Simulation summary

Formula  Space group  Functional  Result  measured
LiB₂N₂H₁₁  P2₁/c, No. 14  r²SCAN and r²SCAN+rVV10  clamped-ion dielectric permittivity ε(∞) 2.50; ε_ionic 1.93; refractive index n 1.58; birefringence Δn 0.024; normal-incidence reflectivity from ε∞ 0.051; high-frequency polarizability α∞ 9.56 Å³ per formula unit  -
SiO₂ (silica)  Imma, No. 74  HSE06  clamped-ion dielectric permittivity ε(∞) 1.80; refractive index n 1.34; birefringence Δn 0.020; normal-incidence reflectivity from ε∞ 0.021; high-frequency polarizability α∞ 3.00 Å³ per formula unit  SiO2 (amorphous): electronic permittivity 2.15 (high-frequency dielectric constant); SiO2 (quartz (amethyst), P3121): size of the birefringence 0.009 (single crystal); SiO2 (quartz, P3121): refractive index 1.553 (at 589.3 nm, 293 K)